DFT results

the elementary step *SiH2N(C(CH3)(NCH(CH3)2))(CH(CH3)2) → *SiHN(C(CH3)(NCH(CH3)2))(CH(CH3)2) + *H on the Ni/Si termination of NiSi(111) was studied in rev-vdW-DF2 (remark: not checked against measurements; the surface itself rearranges), where its reaction energy (each species adsorbed separately) equals -0.57 eV.